First-principles data

* tetragonal Ba₃SiO₅ (tribarium silicate) in #140, Mg_{Si} defect, substituted fraction x = 1/4: r²SCAN cell length a 7.242 Å, cell length c 11.57 Å, average distance from the dopant site to its 4 nearest neighbors 1.915 Å, ΔV/V (per-atom volumes) 1.028 %
* monoclinic K₂HOCl in #11: HSE06 cell length a 6.533 Å, b 4.214 Å, cell length c 8.241 Å, density 2.005 g/cm³, average nearest-neighbour interatomic distance 2.042 Å, angle β between the conventional lattice vectors a and c 107.4 °